{"formula": "La2MnCoSi6", "sg": "#38", "xc": "BLYP", "remark": "doubtful: it includes the strain energy of another functional's geometry", "excess enthalpy over a mechanical mixture of I4mm LaMnSi3 and I4mm LaCoSi3 [meV atom⁻¹]": -3.229}